formula & space group & method & high-frequency dielectric constant ε∞ & min. optical phonon freq. (Γ point) [1/cm] & highest zone-centre vibrational frequency including the LO shift [1/cm] \\
\hline
Ga2Se5 & I4/m & r²SCANh & 8.73 & 82 & 295 \\
Mg4Al11Ge4BN20 & P1 & r²SCAN & 4.44 & 117 & 921 \\
SrClF3 & P-6m2 & PBE0 & 2.20 & -13 & 601 \\
pyrochlore La2Ti2O7 & Fd-3m & HSE06 & 5.04 & -112 & 733 \\